Computed values

Cl6 K1 Na2 Sc1 in R3 by r²SCAN+rVV10 -> calculated band gap 4.62 eV
F12 Ni3 Pd1 Rb2 in R-3m by HSE06 hybrid DFT -> calculated band gap 1.87 eV
Dy1 Na2 O4 Pr1 in I-4m2 by r2SCAN meta-GGA (remark: 4f levels left out) -> calculated band gap 4.26 eV
Ni2 Sc3 Si3 in Cmcm by r2SCAN meta-GGA -> calculated band gap 0.00 eV
RbK2ZnH5 in I4/mcm by HSE06 hybrid DFT -> calculated band gap 4.50 eV
C20H38N2O8 in P-1 by HSE06 hybrid DFT -> calculated band gap 6.31 eV
Br3 Mg1 Tl1 in Pnma by r²SCAN+rVV10 -> calculated band gap 2.88 eV
Al2 O9 Sr4 Tl1 in I4/mmm by r2SCAN meta-GGA -> calculated band gap 0.00 eV
Cu1 Ge2 P3 in Imm2 by HSE06 hybrid DFT -> calculated band gap 0.33 eV; vs measured: Cu1 Ge2 P3 (phase not stated): band gap 0.9 eV (298 K)
Cs2 F5 Yb1 in C2/m by r2SCAN meta-GGA -> calculated band gap 1.14 eV
TlAg2HfCl8 in P-1 by r²SCAN+rVV10 -> calculated band gap 0.00 eV
F8 In1 Na2 Pu1 in Pmmm by HSE06 hybrid DFT -> calculated band gap 2.66 eV
Bi3 Ca1 O7 in Pnma by r2SCAN meta-GGA -> calculated band gap 0.00 eV
Ga1 I6 Tl2 Y1 in R3 by r²SCAN+rVV10 -> calculated band gap 2.69 eV
CsNaNpF6 in P-31c by HSE06 hybrid DFT -> calculated band gap 4.23 eV
Cu1 Mg1 O2 in Cmme by HSE06 hybrid DFT -> calculated band gap 3.03 eV